crystal & case & functional & remark & nearest Mo neighbour distance from the H solute [Å] & nearest O neighbour distance from the H solute [Å] & net atomic charge of the H solute (Bader) [e] & atomic volume of the H solute (Voronoi) [Å³] \\
\hline
interstitial H at the coincidence interface of tetragonal MoSi2(110) with O-terminated α-quartz SiO2(0001) & lowest-energy site, one solute atom per 1.59 nm², 9:7 surface unit cell match, twist angle 19°, SiO2 strain 4.4% and 4% & DFT (r2SCAN) & an idealized interface, with no sites tried inside the SiO2; the partner has distorted & 1.85 & 2.53 & -0.38 & 17.0 \\